First-principles data

Crystal  Symmetry  System  Functional  Result
NiAl3  C2/m  -  r2SCAN  density of states within about 0.2 eV of the Fermi level 0.444 states/eV per atom; mean Fermi velocity 6.758 10⁵ m/s
orthorhombic OsB2  Pmmn  (100) surface, 8.6 Å film  MS2  density of states within about 0.2 eV of the Fermi level 0.233 states/eV per atom
barium pernitride (BaN₂)  C2/c  (0 1 0) face, d_slab = 8.7 Å  optB88-vdW  density of states within about 0.2 eV of the Fermi level 0.584 states/eV per atom
TaWN2  P-6m2  -  PBE  density of states within about 0.2 eV of the Fermi level 0.400 states/eV per atom; mean Fermi velocity 5.780 10⁵ m/s
MoPt2-type VPt₂  -  -  PBEsol  density of states within about 0.2 eV of the Fermi level 0.716 states/eV per atom; mean Fermi velocity 4.464 10⁵ m/s
TaMoN₂ (11-20)  P3m1  d_slab = 7.7 Å  PBE  density of states within about 0.2 eV of the Fermi level 0.448 states/eV per atom
nickel monosilicide (NiSi)  -  film with its surfaces parallel to the (001) planes, ~14 Å thick, outermost Ni replaced by Pd  r2SCAN  density of states within about 0.2 eV of the Fermi level 0.307 states/eV per atom
ordered EuS₀.₅Te₀.₅ (1 1 0)  P4/mmm  d_slab = 6.2 Å  LDA  density of states within about 0.2 eV of the Fermi level 0.530 states/eV per atom; spin polarisation near the Fermi level 89.50 %; largest spin moment on one atom 6.855 μB
titanium nitride (TiN)  -  (0 0 1) face, d_slab = 4.2 Å  WC  density of states within about 0.2 eV of the Fermi level 0.526 states/eV per atom
AgCuAu₂Sn₂ (1 0 0)  Immm  d_slab = 6.1 Å  PBE  density of states within about 0.2 eV of the Fermi level 0.326 states/eV per atom
TiWRu2  P4/mmm  (110) surface, 6.3 Å film  PBEsol  density of states within about 0.2 eV of the Fermi level 0.741 states/eV per atom
palladium monosilicide (PdSi)  P2₁3  (0 0 1) face, d_slab = 9.8 Å  PBE  density of states within about 0.2 eV of the Fermi level 0.379 states/eV per atom
tantalum disulfide (TaS₂)  R-3m  nanosheet, number of layers: 2  PBE+D3(BJ)  density of states within about 0.2 eV of the Fermi level 0.487 states/eV per atom
titanium monosilicide (TiSi)  Cmmm  (0 1 0) face, d_slab = 8.3 Å  PBE+rVV10L  density of states within about 0.2 eV of the Fermi level 0.839 states/eV per atom
WGeSi (1 0 0)  I4mm  d_slab = 9.9 Å  PBE  density of states within about 0.2 eV of the Fermi level 0.571 states/eV per atom
Mg3Cd  Pm-3m  -  PBE  density of states within about 0.2 eV of the Fermi level 0.406 states/eV per atom; mean Fermi velocity 10.40 10⁵ m/s